amorphous In-Ga-Zn-O (In:Ga:Zn = 2:1:3), O atom (bonded to 3 In and 1 Ga; 2.98 Å from the defect) at interstitial H (charge -1; as H on metal; nearest metals Zn at 1.6 Å, In at 1.9 Å, In at 3.1 Å, In at 3.3 Å and Zn at 3.5 Å); HSE06 on r²SCAN geometries (remark: such values missed their lab check; a learned potential made the glass; usually not the lowest form at this charge); ¹⁷O quadrupolar coupling constant C_Q 3.36 MHz
hafnium(IV) silicate (HfSiO₄) (I4₁/amd), Al_Si-F_O associate, charge -1, spin 1/2, about Cs symmetry, nucleus: Si with 4 O at 1.60 to 1.63 Å, 3.64 Å from the atom with the most spin, mean of 2 alike; DD-PBE0 on HSE06 geometries (remark: this charge is never the stable one); spin density integrated over the atom's Voronoi cell 0.008 electrons